zirconia (ZrO2) (Pca2_1), Ni interstitial
functional: r2SCAN with HSE06 band edges
remark: further charges may be stable
(+1/0) level relative to the valence band maximum: 3.80 eV
(+1/0) level's depth below the conduction band minimum: 1.70 eV
(0/-2) level relative to the valence band maximum: 4.60 eV
(0/-2) level's depth below the conduction band minimum: 0.90 eV

Al2SiO5 (Pnnm), Ti on Al's site, site 4e at 0 0 0.24
functional: r2SCAN with HSE06 band edges
(+1/0) level relative to the valence band maximum: 3.95 eV
(+1/0) level's depth below the conduction band minimum: 2.88 eV
(0/-1) level relative to the valence band maximum: 6.01 eV
(0/-1) level's depth below the conduction band minimum: 0.82 eV

AlSiO3 (P-31m), H interstitial
functional: HSE06
(+1/-1) level relative to the valence band maximum: 3.73 eV
(+1/-1) level's depth below the conduction band minimum: 3.08 eV

gallium(III) telluride (Ga2Te3) (Cc), Te vacancy, at (0.13, 0.42, 0.36), Wyckoff 4a
functional: HSE06
remark: further charges may be stable
(0/-2) level relative to the valence band maximum: 1.01 eV
(0/-2) level's depth below the conduction band minimum: 0.34 eV

yttrium carbodiimide (Y2(CN2)3) (R-3c), substitutional Zr impurity at the Y site
functional: HSE06
(-2/-3) level relative to the valence band maximum: 5.18 eV
(-2/-3) level's depth below the conduction band minimum: 0.04 eV

BaPr2Sc2O7 (P42/mnm), Sc vacancy
functional: HSE06
remark: further charges may be stable; 4f levels left out
(+3/+2) level relative to the valence band maximum: 0.46 eV
(+3/+2) level's depth below the conduction band minimum: 4.72 eV
(+2/+1) level relative to the valence band maximum: 0.58 eV
(+2/+1) level's depth below the conduction band minimum: 4.60 eV
(+1/-1) level relative to the valence band maximum: 1.35 eV
(+1/-1) level's depth below the conduction band minimum: 3.83 eV

SrSeO3 (P21/m), Ni on Sr's site
functional: HSE06
(+1/0) level relative to the valence band maximum: 0.14 eV
(+1/0) level's depth below the conduction band minimum: 5.00 eV
(0/-1) level relative to the valence band maximum: 3.87 eV
(0/-1) level's depth below the conduction band minimum: 1.28 eV
(-1/-2) level relative to the valence band maximum: 4.68 eV
(-1/-2) level's depth below the conduction band minimum: 0.47 eV

LaZn3As3 (Pnma), La interstitial
functional: HSE06
remark: further charges may be stable
(+3/+2) level relative to the valence band maximum: 0.39 eV
(+3/+2) level's depth below the conduction band minimum: 0.05 eV
(+2/+1) level relative to the valence band maximum: 0.42 eV
(+2/+1) level's depth below the conduction band minimum: 0.02 eV
(+1/0) level relative to the valence band maximum: 0.44 eV
(+1/0) level's depth below the conduction band minimum: 0.00 eV

Y2MoO3(SeO3)3 (P-1), antisite Mo on the Y sublattice, Wyckoff 2i, at 0.2 0.18 0.17 in direct coordinates
functional: HSE06
(0/-1) level relative to the valence band maximum: 3.32 eV
(0/-1) level's depth below the conduction band minimum: 0.86 eV
(-1/-2) level relative to the valence band maximum: 3.85 eV
(-1/-2) level's depth below the conduction band minimum: 0.33 eV

cubic boron arsenide, arsenic–boron divacancy (V_{As}–V_{B})
functional: HSE06
remark: v_As–v_B(-2) can rearrange into a lower defect; v_As–v_B can rearrange into a lower defect
(-2/-3) level relative to the valence band maximum: 1.81 eV
(-2/-3) level's depth below the conduction band minimum: 0.02 eV

m-hafnium oxide, Ba–Lu complex (Ba_{Hf}–Lu_{Hf})
functional: HSE06
remark: the host may rearrange around Ba_Hf–Lu_Hf(0); the host may rearrange around Ba_Hf–Lu_Hf(-1)
(0/-1) level relative to the valence band maximum: 0.84 eV
(0/-1) level's depth below the conduction band minimum: 4.85 eV

Ta4Co5As5 (I-4), substitutional Si impurity at the As site, 8g (0.09, 0.21, 0.75)
functional: r2SCAN with HSE06 band edges
remark: further charges may be stable
(0/-1) level relative to the valence band maximum: 0.91 eV
(0/-1) level's depth below the conduction band minimum: 0.97 eV

MgGa2SiAs4 (I-42m), substitutional vanadium impurity at the Mg site
functional: r2SCAN with HSE06 band edges
remark: further charges may be stable
(+1/0) level relative to the valence band maximum: 0.88 eV
(+1/0) level's depth below the conduction band minimum: 0.67 eV

yttrium scandate (YScO3) (Ibca), substitutional Zr impurity at the Sc site, Wyck. 8c, x/a = 0.46, y/b = 0, z/c = 0.25
functional: r2SCAN with HSE06 band edges
(-1/-2) level relative to the valence band maximum: 5.33 eV
(-1/-2) level's depth below the conduction band minimum: 0.29 eV
(-2/-3) level relative to the valence band maximum: 5.51 eV
(-2/-3) level's depth below the conduction band minimum: 0.10 eV

alpha-quartz SiO2 (P3221), Ge on Si's site next to S on O's site
functional: PBE0
(+1/0) level relative to the valence band maximum: 1.72 eV
(0/-1) level relative to the valence band maximum: 7.24 eV

ZnGeAsP (Cc), antisite Ge on the Zn sublattice
functional: r2SCAN with HSE06 band edges
remark: further charges may be stable
(+2/+1) level relative to the valence band maximum: 0.92 eV
(+2/+1) level's depth below the conduction band minimum: 0.68 eV
(+1/0) level relative to the valence band maximum: 1.19 eV
(+1/0) level's depth below the conduction band minimum: 0.42 eV